crystal & system & theory & remark & energy relative to the polar o-phase (Pca2_1) [meV per formula unit] \\
\hline
Lu+Ta co-substituted Hf0.5Zr0.5O2 with the tetragonal P42/nmc structure (cation-site fractions: 6.25% Lu, 6.25% Ta) & fully relaxed Hf14Zr14Lu2Ta2O64 supercell, one special quasi-random structure & r2SCAN+rVV10 & this method missed its lab check & 45.1 \\
antipolar o-ZrO2 (Pbca) with Ge substituted at 6.25% of the cation sites & fully relaxed Zr30Ge2O64 supercell, one special quasi-random structure & r2SCAN+rVV10 & not checked against measurements & 13.5 \\
O-deficient, Lu-doped monoclinic ZrO2 (P21/c), 18.8% of cation sites holding Lu and 4.69% of O sites empty for charge neutrality & fully relaxed Zr26Lu6O61 supercell, one special quasi-random structure & HSE06 on r2SCAN+rVV10 geometries & not checked against measurements; the polar phase is strongly distorted; the monoclinic phase is strongly distorted & -40.3 \\
Hf0.5Zr0.5O2 in the tetragonal P42/nmc structure with Co replacing 3.12% of the cations, charge-balanced by vacancies on 1.56% of the O sites & fully relaxed Zr16Hf15CoO63 supercell, one special quasi-random structure & r2SCAN+rVV10 & this method missed its lab check & 37.2 \\
V/N co-doped o-HfO2 (nonpolar Pbcn, V on 12.5% of cation sites, N on 6.25% of anion sites) & fully relaxed Hf28V4O60N4 supercell, one special quasi-random structure & r2SCAN & not checked against measurements & -8.8 \\
P21/c monoclinic HfO2 with cation-site Y (12.5%) and anion-site F (6.25%) & fully relaxed Hf28Y4O60F4 supercell, one special quasi-random structure & r2SCAN+rVV10 & not checked against measurements & -35.5 \\
O-deficient, Lu-doped monoclinic HfO2 (P21/c), 6.25% of cation sites holding Lu and 1.56% of O sites empty for charge neutrality & fully relaxed Hf30Lu2O63 supercell, one special quasi-random structure & LDA & not checked against measurements & -43.6 \\
Pbcn-phase HfO2 with Al and Ta substituting 3.12% and 3.12% of the cations, respectively & fully relaxed Hf30AlTaO64 supercell, one special quasi-random structure & r2SCAN & not checked against measurements & -2.3 \\
antipolar Pbca phase of ZrO2 with Cd substituted on 6.25% of the cation sites and 3.12% of the O sites vacant for charge compensation & fully relaxed Zr30Cd2O62 supercell, one special quasi-random structure & PBEsol & not checked against measurements & -13.2 \\
ZrO2 in the antipolar Pbca structure, dual-substituted on the cation sublattice with 12.5% Lu and 12.5% Nb & fully relaxed Zr24Lu4Nb4O64 supercell, one special quasi-random structure & LDA & not checked against measurements & -13.2 \\
antipolar Pbca phase of Hf0.5Zr0.5O2 with Cd substituted on 6.25% of the cation sites and 3.12% of the O sites vacant for charge compensation & fully relaxed Hf15Zr15Cd2O62 supercell, one special quasi-random structure & r2SCAN+rVV10 & not checked against measurements & -19.8 \\
Hf0.5Zr0.5O2 in the monoclinic P21/c phase with cation-site fractions of 6.25% Al and 3.12% Si and a compensating O-site vacancy fraction of 1.56% & fully relaxed Zr15Hf14Al2SiO63 supercell, one special quasi-random structure & PBEsol & not checked against measurements; the polar phase is strongly distorted & -39.4 \\
HfO2 with the monoclinic P21/c structure and 3.12% cationic substitution by C & fully relaxed Hf31CO64 supercell, one special quasi-random structure & LDA & not checked against measurements & -50.6 \\
antipolar Pbca phase of ZrO2 with Gd substituted on 6.25% of the cation sites and 1.56% of the O sites vacant for charge compensation & fully relaxed Zr30Gd2O63 supercell, one special quasi-random structure & r2SCAN & not checked against measurements & -4.0 \\
monoclinic (P21/c) ZrO2 with Sn on 12.5% of the cation sites & stress-free, one quasi-random Zr28Sn4O64 cell & PBEsol & not checked against measurements & -41.2 \\
tetragonal (P42/nmc) HfO2 with Sb on 18.8% of the cation sites and compensating vacancies on 4.69% of the O sites & stress-free, one quasi-random Hf26Sb6O61 cell & PBEsol & the same calculation in r2SCAN+rVV10 missed its lab check; the tetragonal cell is distorted, and is tetragonal only on average & -12.9 \\
monoclinic (P21/c) Hf0.5Zr0.5O2 with Lu on 3.12% of the cation sites and Ta on 3.12% of the cation sites & stress-free, one quasi-random Hf15Zr15LuTaO64 cell & LDA & not checked against measurements & -42.8 \\
baddeleyite-type (P21/c) Hf0.5Zr0.5O2 with Ca substituting 3.12% of the cations, dopant-compensating vacancies on 1.56% of the O sites and additional uncompensated vacancies on 1.56% of the O sites & fully relaxed Zr16Hf15CaO62 supercell, one special quasi-random structure & r2SCAN+rVV10 & not checked against measurements & -24.0 \\
antipolar orthorhombic (Pbca) HfO2 with Al on 12.5% of the cation sites and Nb on 12.5% of the cation sites & stress-free, one quasi-random Hf24Al4Nb4O64 cell & LDA & not checked against measurements & 9.6 \\
tetragonal (P42/nmc) ZrO2 with Al on 3.12% of the cation sites, Sc on 3.12% of the cation sites and compensating vacancies on 1.56% of the O sites & stress-free, one quasi-random Zr30AlScO63 cell & r2SCAN+rVV10 & this method missed its lab check & 0.9 \\
monoclinic P21/c ZrO2 with Si replacing 6.25% of the cations, the Si filling neighbouring cation planes one after another, normal to the polar phase's c axis & fully relaxed Zr30Si2O64 supercell & r2SCAN+rVV10 & not checked against measurements; the monoclinic phase is strongly distorted & -39.7 \\
antipolar orthorhombic (Pbca) HfO2 with Al on 6.25% of the cation sites, Y on 6.25% of the cation sites and compensating vacancies on 3.12% of the O sites & stress-free, one quasi-random Hf28Al2Y2O62 cell & r2SCAN & not checked against measurements; the polar phase is strongly distorted & -10.6 \\
Hf0.5Zr0.5O2 with the monoclinic P21/c structure and dual cation substitution by Al (3.12%) and Ta (3.12%) & fully relaxed Hf15Zr15AlTaO64 supercell, one special quasi-random structure & r2SCAN & not checked against measurements & -56.9 \\
antipolar orthorhombic (Pbca) Hf0.75Zr0.25O2 & stress-free, one quasi-random Hf24Zr8O64 cell & r2SCAN+rVV10 & not checked against measurements & -18.3 \\